First-principles data

ZrFeC2 in P4/nmm, No. 129 | r2SCAN | C44 97.73 GPa | ν_VRH 0.290 | isotropic aggregate VP 7.921 km/s | transverse wave speed cT in a polycrystalline solid 4.304 km/s | Debye temperature ΘD from the average sound velocity 660.4 K
Co4NiCu in P-6 | PET-OMat-S (machine-learned potential) | C44 70.82 GPa | ν_VRH 0.309 | isotropic aggregate VP 5.768 km/s | transverse wave speed cT in a polycrystalline solid 3.035 km/s | Debye temperature ΘD from the average sound velocity 454.8 K
HgS in R3m | PET-OMat-S (machine-learned potential) | C44 14.01 GPa | ν_VRH 0.350 | isotropic aggregate VP 3.137 km/s | transverse wave speed cT in a polycrystalline solid 1.507 km/s | Debye temperature ΘD from the average sound velocity 168.2 K; vs measured: HgS (cinnabar, P3121): longitudinal speed of sound = 2.4 km/s, transverse speed of sound = 1.27 km/s; HgS (phase not stated): Debye temperature = 152 K (calorimetric, extrapolated to 0 K)
TiW2Mo4Al in R-3m, No. 166, R-3m-type order, 50% pairs of dissimilar atoms | EAM (force field) | C44 88.59 GPa | largest normal-mode wavenumber at the simulation cell's Brillouin-zone center 282.9 1/cm | energy relative to the R-3m ordering with 100% unlike pairs -46.27 meV atom⁻¹ | ν_VRH 0.299 | isotropic aggregate VP 5.588 km/s | transverse wave speed cT in a polycrystalline solid 2.990 km/s
ordered Ba0.5Sr0.5F in R-3m, No. 166 | LDA | C44 18.18 GPa | ν_VRH 0.344 | isotropic aggregate VP 4.340 km/s | transverse wave speed cT in a polycrystalline solid 2.115 km/s | Debye temperature ΘD from the average sound velocity 240.0 K
In3Ga2BAs6 in P3m1, No. 156 | PET-OMAD-S (machine-learned potential) | C44 25.57 GPa | ν_VRH 0.302 | Vickers hardness (empirical model) 4.230 GPa | isotropic aggregate VP 4.251 km/s | transverse wave speed cT in a polycrystalline solid 2.265 km/s | Debye temperature ΘD from the average sound velocity 261.4 K
Ti4AuAsP2 in P-6m2, No. 187 | MACE-MPA-0 (machine-learned potential) | C44 75.65 GPa | ν_VRH 0.298 | isotropic aggregate VP 5.160 km/s | transverse wave speed cT in a polycrystalline solid 2.766 km/s | Debye temperature ΘD from the average sound velocity 359.3 K
Mo2Co3Ni3 in P-6m2 | PET-OMat-S (machine-learned potential) | C44 94.36 GPa | ν_VRH 0.302 | isotropic aggregate VP 6.280 km/s | transverse wave speed cT in a polycrystalline solid 3.347 km/s | Debye temperature ΘD from the average sound velocity 491.5 K
V4CuTe8 in F-43m, No. 216 | r2SCAN | C44 22.83 GPa | maximum spin magnetic moment on a single atom 1.879 μ_B | ν_VRH 0.302 | isotropic aggregate VP 3.567 km/s | transverse wave speed cT in a polycrystalline solid 1.901 km/s | Debye temperature ΘD from the average sound velocity 214.9 K
Ti4FeAl5 in P4/mmm, No. 123 | PET-OMat-S (machine-learned potential) | C44 112.6 GPa | ν_VRH 0.247 | isotropic aggregate VP 7.125 km/s | transverse wave speed cT in a polycrystalline solid 4.131 km/s | Debye temperature ΘD from the average sound velocity 549.0 K
Ag8Al in I4/mmm | EAM (force field) | C44 44.56 GPa | ν_VRH 0.364 | isotropic aggregate VP 3.802 km/s | transverse wave speed cT in a polycrystalline solid 1.757 km/s | Debye temperature ΘD from the average sound velocity 229.2 K
NaErO2 in I41/amd, No. 141 | MACE-MPA-0 (machine-learned potential) | C44 62.53 GPa | ν_VRH 0.241 | isotropic aggregate VP 5.162 km/s | transverse wave speed cT in a polycrystalline solid 3.015 km/s | Debye temperature ΘD from the average sound velocity 416.9 K